First-principles data

DFT-PBE gives GaCoNa₂O₄ [P3̄m1] a crystal density of 4.841 g/cm^3, a mean nearest-neighbour (NN) spacing of 2.093 Å, an a of 2.975 Å, a length of lattice vector c of 10.68 Å and a mean distance d_avg of the 6 nearest atoms from the Ga site of 2.033 Å.